* GaB2P3 (Cm): HSEsol calculated largest Eg near the Fermi energy 0.837 eV, calculated HOMO-LUMO energy gap ΔEHL 0.837 eV
* trirutile-type Bi2MgO6, Cr replacing Bi, sublattice concentration 1/8: r2SCANh calculated largest Eg near the Fermi energy 1.026 eV, calculated HOMO-LUMO energy gap ΔEHL 1.026 eV, total spin moment per cell 1 μB, maximum atom-resolved spin moment 0.972 μB [lab value: undoped Bi2MgO6 (P42/mnm): optical gap 1.8 eV (diffuse reflectance)]
* monoclinic Hg6SSe5 (C2): HSE06+D3(BJ) calculated largest Eg near the Fermi energy 1.599 eV, calculated HOMO-LUMO energy gap ΔEHL 1.599 eV
* monoclinic ZnCdMgO3 (C2/m), neutral antisite Cd on the Mg sublattice, 36-site supercell: HSE calculated largest Eg near the Fermi energy 2.167 eV, calculated HOMO-LUMO energy gap ΔEHL 2.167 eV
* rhombohedral SnCdTl2Cl6 (R3), In replacing Sn, sublattice concentration 1/4: HSE (remark: doubtful: a missing or small moment may come from starting with too little spin, or none) calculated largest Eg near the Fermi energy 1.759 eV, calculated HOMO-LUMO energy gap ΔEHL 0.000 eV
* ilmenite SnCdO3 (R-3), vanadium replacing Sn, sublattice concentration 1/8: HSE (remark: doubtful) calculated largest Eg near the Fermi energy 1.808 eV [lab value: undoped SnCdO3 (ilmenite, R-3): band gap 3.07 eV]
* Hf3PtS8, neutral S vacancy (site 1 of 4) in a sheet, 36-atom cell: HSE calculated largest Eg near the Fermi energy 0.831 eV, calculated HOMO-LUMO energy gap ΔEHL 0.831 eV
* monoclinic VCaO2 (C2/m), Ti replacing vanadium, sublattice concentration 1/8: HISS calculated largest Eg near the Fermi energy 2.819 eV, calculated HOMO-LUMO energy gap ΔEHL 2.819 eV, maximum atom-resolved spin moment 2.434 μB
* trigonal Ga5In3Sb8 (P3m1): HISS calculated largest Eg near the Fermi energy 0.383 eV, calculated HOMO-LUMO energy gap ΔEHL 0.383 eV
* trigonal Al5InAs3Sb3 (P3m1): M05 calculated largest Eg near the Fermi energy 1.736 eV, calculated HOMO-LUMO energy gap ΔEHL 1.736 eV
* Ga5AlN6 (Pmm2), neutral N vacancy (site 4 of 4), 48-atom cell: r²SCAN calculated largest Eg near the Fermi energy 2.359 eV, calculated HOMO-LUMO energy gap ΔEHL 0.000 eV
* ScPS4, neutral S monovacancy (site 2 of 4) in a sheet, 36-site supercell: HSE calculated largest Eg near the Fermi energy 2.401 eV, calculated HOMO-LUMO energy gap ΔEHL 2.401 eV